First-principles data

According to r2SCAN+rVV10, polar orthorhombic (Pca21) HfO2 with Si on 6.25% of the cation sites ((001) film at +1% biaxial strain, one quasi-random Hf30Si2O64 cell, uniform polarization reversal through the tetragonal structure) (remark: this method missed its lab check; the polar phase is strongly distorted; the tetragonal structure is distorted; real films switch at far lower fields) has an intrinsic coercive field from the path's steepest slope (forward) of 10.6 MV/cm and an intrinsic coercive field from the path's steepest slope (backward) of 20.0 MV/cm.
According to DFT (PBEsol), ZrO2 (polar orthorhombic Pca2₁) doped with Ca on 3.12% of the cation sublattice and charge-balanced by vacancies on 1.56% of O sites ((001) film at -3% biaxial strain, one quasi-random Zr31CaO63 cell, uniform polarization reversal with oxygen crossing the cation planes, through Pbcm) (remark: the same calculation in r2SCAN+rVV10 missed its lab check; real films switch at far lower fields) has an intrinsic coercive field from the path's steepest slope (forward) of 16.0 MV/cm and an intrinsic coercive field from the path's steepest slope (backward) of 17.5 MV/cm.
According to DFT (r2SCAN), Hf0.5Zr0.5O2 (polar orthorhombic Pca2₁) doped with Er on 6.25% of the cation sublattice and charge-balanced by vacancies on 1.56% of O sites (stress-free, one quasi-random Hf15Zr15Er2O63 cell, uniform polarization reversal through the tetragonal structure) (remark: the same calculation in r2SCAN+rVV10 missed its lab check; real films switch at far lower fields) has an intrinsic coercive field from the path's steepest slope (forward) of 11.2 MV/cm and an intrinsic coercive field from the path's steepest slope (backward) of 8.7 MV/cm.
According to DFT (r2SCAN), o-HfO2 (Pca2₁, polar) ((111) film at 0% biaxial strain, uniform polarization reversal with oxygen crossing the cation planes, through Pbcm) (remark: the same calculation in r2SCAN+rVV10 missed its lab check; real films switch at far lower fields) has an intrinsic coercive field from the path's steepest slope (forward) of 18.5 MV/cm and an intrinsic coercive field from the path's steepest slope (backward) of 18.5 MV/cm.
At the r2SCAN+rVV10 level, polar orthorhombic (Pca21) ZrO2 with Ti on 6.25% of the cation sites ((111) film at -3% biaxial strain, one quasi-random Zr30Ti2O64 cell, uniform polarization reversal through the tetragonal structure) (remark: this method missed its lab check; real films switch at far lower fields) shows an intrinsic coercive field from the path's steepest slope (forward) of 6.9 MV/cm and an intrinsic coercive field from the path's steepest slope (backward) of 10.3 MV/cm.
According to DFT (r2SCAN), wurtzite AlN with Zn on 6.25% of the cation sites and compensating vacancies on 2.08% of the N sites (stress-free, one quasi-random Al45Zn3N47 cell, uniform polarization reversal through the layered hexagonal structure) (remark: the same calculation in r2SCAN+rVV10 missed its lab check; real films switch at far lower fields) has an intrinsic coercive field from the path's steepest slope (forward) of 29.6 MV/cm and an intrinsic coercive field from the path's steepest slope (backward) of 29.4 MV/cm.
According to DFT (PBEsol), orthorhombic Pca2_1 ZrO2:Ca (3.12% of cation sites) with compensating vacancies on 1.56% and additional uncompensated vacancies on 1.56% of the O sites (stress-free, one quasi-random Zr31CaO62 cell, uniform polarization reversal with the polar and spacer layers swapping roles) (remark: the same calculation in r2SCAN+rVV10 missed its lab check; real films switch at far lower fields) has an intrinsic coercive field from the path's steepest slope (forward) of 8.1 MV/cm and an intrinsic coercive field from the path's steepest slope (backward) of 4.6 MV/cm.
According to DFT-LDA, Hf0.5Zr0.5O2 (polar orthorhombic, No. 29) doped with La and Nb on 12.5% and 12.5% of the cation sites respectively (stress-free, one quasi-random Hf12Zr12La4Nb4O64 cell, uniform polarization reversal through the tetragonal structure) (remark: the same calculation in r2SCAN+rVV10 missed its lab check; real films switch at far lower fields) has an intrinsic coercive field from the path's steepest slope (forward) of 6.5 MV/cm and an intrinsic coercive field from the path's steepest slope (backward) of 6.5 MV/cm.